| compound | space group | system | functional | remark | ¹⁸³W Fermi contact coupling a_iso [MHz] |
|---|---|---|---|---|---|
| HfZrO4 (HZO) | Pc | complex of La on the Zr site and W on the Hf site, polar orthorhombic phase, Hf and Zr in alternate (001) planes, charge -2, spin 3/2, about C1 symmetry, nucleus: W with 6 O at 2.05 to 2.21 Å, part of the defect and with the most spin | PBEsol on HSE06 geometries | transition-metal guests' couplings missed their lab check; much of the isotropic part may be the PAW potential's error; the PAW potential made test molecules' isotropic parts too large; the orbital term is left out, and may be large; the isotropic part lacks core polarization | -52.4 |
| baddeleyite-type hafnium oxide | - | complex of Sr on the Hf site and W on the Hf site, charge +1, spin 1/2, about C1 symmetry, nucleus: W with 7 O at 1.80 to 2.24 Å, part of the defect, 3.87 Å from the atom with the most spin | DD-PBE0 on HSE06 geometries | transition-metal guests' couplings missed their lab check; this charge is never the stable one; the PAW potential made test molecules' isotropic parts too large; the isotropic part lacks core polarization | -0.04 |